H-terminated Si(110) (apart from the reaction site), band of the Ge-H stretch of GeH3 bonded to Si (mixed with the Si-H stretch of SiH bonded to three Si; one mode per cell) at the reacting site before the step GeH3* → GeH* + H2(g) (at two bonded surface atoms (Si-GeH3 and Si-H)), 1.3 nm² cell / PBEsol (remark: not checked against measurements; rough, from few k-points) / IR band intensity per simulation cell (sum over both field directions parallel to the surface) 55 km/mol
hydroxylated α-cristobalite SiO₂(101) (single silanols, 4.9 OH/nm²), band of the bend of CH bonded to two C (mixed with the C-C stretch of CH bonded to two C; the 3rd highest in wavenumber of 7 such; one mode per cell) at the reacting site after the step O-H* + SiPh(OMe)3 → O-SiPh(OMe)2* + MeOH, 1.6 nm² cell / rev-vdW-DF2 (remark: not checked against measurements; the product may have lower forms) / absolute IR intensity A per cell (E-field perpendicular to the surface) 130 km/mol
NH₂/NH-terminated β-Si₃N₄(0001) (6.0 NH₂ nm⁻², 6.0 NH nm⁻²), band of the antisymmetric Si-N stretch of NH bonded to two Si (one mode per cell) at the reacting site after the step N-H* + Si(nPr)Cl3 → N-Si(nPr)Cl2* + HCl, 1.5 nm² cell / r2SCAN+rVV10 (remark: not checked against measurements; the product may have lower forms) / absolute IR intensity A per cell (E-field perpendicular to the surface) 110 km/mol
hydroxylated α-Al2O3(0001), with 15.3 bridging OH per nm², band of the bend of OH bonded to two Al and Mo (mixed with the bend of OH bonded to two Al; the 4th highest in wavenumber of 4 such; one mode per cell) at the reacting site after the step O-H* + MoOCl4 → O-MoOCl3* + HCl, 1.4 nm² cell / rev-vdW-DF2 (remark: not checked against measurements; the product may have lower forms; less sure, as it couples to atoms that were held) / absolute IR intensity A per cell (E-field perpendicular to the surface) 25 km/mol